Simulation summary

an unsupported (001) nanosheet comprising 6 cationic layers of antipolar Pbca-ZrO$_{2}$ (indexed using lattice parameters 10.1, 5.3 and 5.1 Å, applied biaxial strain of +1.5%, nothing adsorbed) was studied in r2SCAN+rVV10 (remark: not checked against measurements; it may have no barrier to the lower form; only metastable), where its surface energy (mean of both faces, relative to the equally strained crystal) equals 1.97 J m⁻², its E − E$_{bulk}$(monoclinic P21/c, unstrained) equals 601.5 meV per cation, its energy relative to the most stable structure found for this film equals 66 meV per cation and its abs(E$_{vac}$(top face) − E$_{vac}$(bottom face)) equals 0.00 eV.

Within LDA on r2SCAN+rVV10 geometries, a free-standing (100) film of 3 cation layers cut from polar orthorhombic (Pca21) Hf0.5Zr0.5O2 (polar axis c, Hf and Zr in alternate planes, bare) (remark: not checked against measurements; it may have no barrier to the lower form; only metastable) is found to have a surface energy (mean of both faces) of 2.14 J m⁻², an excess energy over the monoclinic bulk crystal (space group P21/c) of 1179.2 meV per cation and a vacuum level offset ΔE$_{vac}$ (positive polar face minus negative polar face) of -0.10 eV.